With Boltzmann equation in r2SCAN, we obtain for K4ZnGa12Sb4P6 (I-43m) (temperature: 300) a r2SCAN BTE lattice thermal conductivity at 300 K, averaged over x, y and z of 1.90 W m-1 K-1, a lowest directional κ_L at 300 K (r2SCAN, phonon BTE) of 1.90 W m-1 K-1, a κ_L,max/κ_L,min at 300 K (r2SCAN, BTE) of 1.00, an average phonon linewidth-to-frequency ratio at 300 K from the Boltzmann transport equation with r2SCAN of 2.10 % and a coherence fraction κ_C/(κ_P + κ_C) at 300 K from r2SCAN BTE calculations of 12.18 %.

With r2SCAN+rVV10, we obtain for ordered CdSe0.25S0.75 (R3m) a formation energy of -0.76 eV/atom.

With r2SCAN, we obtain for a (101)-oriented surface of HgMgSi2As4 (I-4) (remark: may be polar) an E_surf of 0.75 J/m2.

Calculations on Ta2Ti2MgN5 (R-3m) with r2SCAN yield a formation energy of -1.58 eV/atom.

In the lab, BeTe (F-43m) shows a cohesive energy of 661 kJ/mol (heats of formation). In the lab, BeTe (zincblende, F-43m) shows a density of 5.09 g/cm³ (calculated density). Calculations on BeTe (Pnnm) with r2SCAN+rVV10 yield a ρ_calc of 4.84 g/cm³ and an atomisation energy per atom of 3.58 eV/atom.

With r2SCAN+U, we obtain for VTiO4 (Pc) a V/N of 10.1 Å3/atom.

With r2SCAN, we obtain for BiPd3Te (R3) a ρ_calc of 9.91 g/cm³, an energy relative to the most stable decomposition products of 31 meV atom⁻¹, an atomisation energy per atom of 3.67 eV/atom and a N(E_F) of 0.48 per eV per atom.

With HSE06, we obtain for Pt2Zn2GeO8 (C2/m) a calculated direct gap E_g^dir of 2.04 eV.